DFT results

At the r2SCAN level, Zr2Co2Zn (C2/m) shows a unit-cell parameter a of 8.424 angstrom, a cell length b of 5.194 angstrom, a c of 4.069 angstrom, a crystallographic density D_x of 7.789 g/cm^3, an average nearest-neighbor distance ⟨d_NN⟩ of 2.467 angstrom and a mean Zn–neighbor distance (4 nearest neighbors) of 2.487 angstrom.
According to r2SCAN, MgCd5Te6 (P3m1) has a unit-cell parameter a of 4.624 angstrom, a c of 22.71 angstrom, a crystallographic density D_x of 5.339 g/cm^3 and an average nearest-neighbor distance ⟨d_NN⟩ of 2.830 angstrom.
According to r2SCAN, V2MoCr (Fm-3m) has a unit-cell parameter a of 5.966 angstrom, a crystallographic density D_x of 7.816 g/cm^3 and an average nearest-neighbor distance ⟨d_NN⟩ of 2.583 angstrom.
According to r2SCAN, ordered Sn0.75Ge0.25O2 (P-4m2) (-2% biaxial strain in the (110) plane) has a unit-cell parameter a of 3.938 angstrom, a c of 9.747 angstrom, a crystallographic density D_x of 6.120 g/cm^3, an average nearest-neighbor distance ⟨d_NN⟩ of 1.973 angstrom, a shortest Sn–neighbor distance in the first coordination shell of 2.027 angstrom and a largest Sn–ligand distance in the first coordination shell of 2.078 angstrom.
According to r2SCAN, RuPt (P4/mmm) has a unit-cell parameter a of 2.712 angstrom, a c of 3.903 angstrom, a crystallographic density D_x of 17.14 g/cm^3 and an average nearest-neighbor distance ⟨d_NN⟩ of 2.712 angstrom.
According to r2SCAN, rock-salt CdO has a unit-cell parameter a of 4.724 angstrom, a crystallographic density D_x of 8.088 g/cm^3, an average nearest-neighbor distance ⟨d_NN⟩ of 2.362 angstrom and a shortest interatomic distance involving Cd of 2.362 angstrom. Experimentally, it has a = 4.69 Å and a density of 8150 kg/m³ (cubic, 298 K).
At the r2SCAN level, Ba2PdH4 (I4/mmm) shows a unit-cell parameter a of 4.089 angstrom, a c of 14.93 angstrom, a crystallographic density D_x of 5.124 g/cm^3 and an average nearest-neighbor distance ⟨d_NN⟩ of 2.202 angstrom.
According to r2SCAN, Ba2BiNbO6 (C2/m) (+0.8% uniaxial strain along [001]) has a unit-cell parameter a of 10.48 angstrom, a cell length b of 6.023 angstrom, a c of 6.160 angstrom, a crystallographic density D_x of 7.063 g/cm^3, an average nearest-neighbor distance ⟨d_NN⟩ of 2.176 angstrom and a shortest Ba–neighbor distance in the first coordination shell of 2.712 angstrom.
At the r2SCAN level, ordered Ge0.4375Si0.5625 (R3m) shows a unit-cell parameter a of 3.916 angstrom, a c of 76.71 angstrom, a crystallographic density D_x of 3.723 g/cm^3 and an average nearest-neighbor distance ⟨d_NN⟩ of 2.384 angstrom.
At the r2SCAN level, Sr2Au4ZnAgAl4 (C2/m) (at 0.5 GPa) shows a unit-cell parameter a of 16.77 angstrom, a cell length b of 4.395 angstrom, a c of 7.609 angstrom, a crystallographic density D_x of 8.264 g/cm^3, an average nearest-neighbor distance ⟨d_NN⟩ of 2.722 angstrom and a shortest Al–neighbor distance in the first coordination shell of 2.532 angstrom.
According to r2SCAN, Zr6AlO (R-3) has a unit-cell parameter a of 8.477 angstrom, a c of 7.645 angstrom, a crystallographic density D_x of 6.180 g/cm^3 and an average nearest-neighbor distance ⟨d_NN⟩ of 2.374 angstrom.
At the HSE06 level, KTaO3 (Cmmm) shows a unit-cell parameter a of 5.856 angstrom, a cell length b of 11.61 angstrom, a c of 3.938 angstrom, a crystallographic density D_x of 6.649 g/cm^3 and an average nearest-neighbor distance ⟨d_NN⟩ of 2.129 angstrom. Experimentally, KTaO3 (cubic perovskite, Pm-3m) has a density of 7.022 g/cm³ (calculated from crystal structure).